DFT results

PBEsol run on BaAl5Si2 (P4/mmm) finished: formation enthalpy = -0.10 eV per atom
r2SCAN run on ThHfN2Te (Pmmm) finished: formation enthalpy = -1.81 eV per atom
r2SCAN+U run on CrTaMo2O10 (P21/m) finished: formation enthalpy = -2.27 eV per atom
r2SCAN run on KBa2O(PO4) (I4/mcm) finished: formation enthalpy = -2.82 eV per atom
rev-vdW-DF2 run on GeAs2Te4 (R3m) finished: formation enthalpy = -0.04 eV per atom
r2SCAN run on Hf5Sn2B8 (P-6m2) finished: formation enthalpy = -0.89 eV per atom
r2SCAN+U run on CePO4 (P21/c) finished: formation enthalpy = -3.37 eV per atom [observed: formation enthalpy -1939 kJ/mol, or -3.349 eV/atom (monoclinic)]
r2SCAN+rVV10 run on Zn4SeS3 (P-43m) finished: formation enthalpy = -0.93 eV per atom